Calculated properties

r²SCAN+rVV10 run on Ti₃FeCoIr in I4/mmm (remark: doubtful: it includes the strain energy of another functional's geometry) finished: energy of mixing from Ti3FeIr2 and Ti3FeCo2 in the P4/mmm structure = -57.62 meV/atom